First-principles data

r2SCAN+U predicts that WNiSrBaO6 (F-43m) has a B0 of 150 GPa. r2SCAN+rVV10 predicts that PtP2O6F2 (P-3) has a B0 of 35 GPa.